a collision-limit estimate on PBE0-D3(BJ) predicts that the gas-phase reaction [Ag(Me-amd)]2 → 2 Ag(Me-amd) (Me-amd: N,N'-dimethylacetamidinato) (remark: not checked against measurements) has a log10 of an upper bound on the high-pressure rate constant in s⁻¹ at 400 °C of -1.7.

a collision-limit estimate on CCSD(T)//PBE0-D3(BJ) gives the gas-phase reaction Ti(CF3)(OMe)3 → Ti(OMe)3 + CF3 (remark: not checked against measurements) a log10 of an upper bound on the high-pressure rate constant in s⁻¹ at 200 °C of -9.0, a log10 of an upper bound on the high-pressure rate constant in s⁻¹ at 300 °C of -3.9 and a log10 of an upper bound on the high-pressure rate constant in s⁻¹ at 400 °C of -0.4.

a collision-limit estimate on ωB97M(2)//PBE0-D3(BJ) gives the gas-phase reaction Mg(hmds)2 → Mg(hmds) + hmds (hmds: bis(trimethylsilyl)amido) (remark: not checked against measurements) a log10 of an upper bound on the high-pressure rate constant in s⁻¹ at 200 °C of -24.7, a log10 of an upper bound on the high-pressure rate constant in s⁻¹ at 300 °C of -16.8 and a log10 of an upper bound on the high-pressure rate constant in s⁻¹ at 400 °C of -11.2.

a collision-limit estimate on r2SCAN-D4//PBE0-D3(BJ) gives the gas-phase reaction Ru(Me-amd)3 → Ru(Me-amd)2 + Me-amd (Me-amd: N,N'-dimethylacetamidinato) (remark: not checked against measurements) a log10 of an upper bound on the high-pressure rate constant in s⁻¹ at 200 °C of -8.9, a log10 of an upper bound on the high-pressure rate constant in s⁻¹ at 300 °C of -3.6 and a log10 of an upper bound on the high-pressure rate constant in s⁻¹ at 400 °C of 0.2.

a collision-limit estimate on CCSD(T)//PBE0-D3(BJ) predicts that the gas-phase reaction Fe(CO)4(PF3) → Fe(CO)4 + PF3 (remark: not checked against measurements; a ground state's spin is unsure; a large T1 diagnostic) has a log10 of an upper bound on the high-pressure rate constant in s⁻¹ at 200 °C of -1.2 and a log10 of an upper bound on the high-pressure rate constant in s⁻¹ at 300 °C of 2.6.

a collision-limit estimate on ωB97M-V//PBE0-D3(BJ) predicts that the gas-phase reaction AlMeCl2(AsH3) → AlMeCl2 + AsH3 (remark: not checked against measurements; at the collision or kT/h limit) has a log10 of an upper bound on the high-pressure rate constant in s⁻¹ at 300 °C of 13.1.

a collision-limit estimate on PBE0-D3(BJ) gives the gas-phase reaction W(CO)5(PH3) → W(CO)4(PH3) + CO (remark: not checked against measurements) a log10 of an upper bound on the high-pressure rate constant in s⁻¹ at 200 °C of -4.0, a log10 of an upper bound on the high-pressure rate constant in s⁻¹ at 300 °C of -0.1 and a log10 of an upper bound on the high-pressure rate constant in s⁻¹ at 400 °C of 2.7.

a collision-limit estimate on ωB97M(2)//PBE0-D3(BJ) predicts that the gas-phase reaction In(SiH3)Cl2 → In(SiH3)Cl + Cl (remark: not checked against measurements) has a log10 of an upper bound on the high-pressure rate constant in s⁻¹ at 200 °C of -25.3, a log10 of an upper bound on the high-pressure rate constant in s⁻¹ at 300 °C of -17.9 and a log10 of an upper bound on the high-pressure rate constant in s⁻¹ at 400 °C of -12.7.

a collision-limit estimate on ωB97M-V//PBE0-D3(BJ) predicts that the gas-phase reaction RuH2(PF3)4 → RuH(PF3)4 + H (remark: not checked against measurements) has a log10 of an upper bound on the high-pressure rate constant in s⁻¹ at 200 °C of -18.6, a log10 of an upper bound on the high-pressure rate constant in s⁻¹ at 300 °C of -12.4 and a log10 of an upper bound on the high-pressure rate constant in s⁻¹ at 400 °C of -8.0.

a collision-limit estimate on ωB97M(2)//PBE0-D3(BJ) gives the gas-phase reaction [AlCl2(OAc)]2 → 2 AlCl2(OAc) (remark: not checked against measurements) a log10 of an upper bound on the high-pressure rate constant in s⁻¹ at 200 °C of 3.6, a log10 of an upper bound on the high-pressure rate constant in s⁻¹ at 300 °C of 6.3 and a log10 of an upper bound on the high-pressure rate constant in s⁻¹ at 400 °C of 8.3.

a collision-limit estimate on CCSD(T)//PBE0-D3(BJ) predicts that the gas-phase reaction BMe2(OAc) → BMe2 + OAc (remark: not checked against measurements; the program warned about an electronic state) has a log10 of an upper bound on the high-pressure rate constant in s⁻¹ at 200 °C of -41.4, a log10 of an upper bound on the high-pressure rate constant in s⁻¹ at 300 °C of -30.6 and a log10 of an upper bound on the high-pressure rate constant in s⁻¹ at 400 °C of -23.0.

a collision-limit estimate on ωB97M(2)//PBE0-D3(BJ) gives the gas-phase reaction Ir(C5Me5)(cod) → Ir(cod) + C5Me5 (cod: 1,5-cyclooctadiene) (remark: not checked against measurements; far from the other functionals) a log10 of an upper bound on the high-pressure rate constant in s⁻¹ at 200 °C of -37.0, a log10 of an upper bound on the high-pressure rate constant in s⁻¹ at 300 °C of -26.9 and a log10 of an upper bound on the high-pressure rate constant in s⁻¹ at 400 °C of -19.9.

a collision-limit estimate on ωB97M(2)//PBE0-D3(BJ) predicts that the gas-phase reaction LaCp2(NEtMe) → LaCp2 + NEtMe (remark: not checked against measurements) has a log10 of an upper bound on the high-pressure rate constant in s⁻¹ at 200 °C of -17.0, a log10 of an upper bound on the high-pressure rate constant in s⁻¹ at 300 °C of -10.5 and a log10 of an upper bound on the high-pressure rate constant in s⁻¹ at 400 °C of -5.9.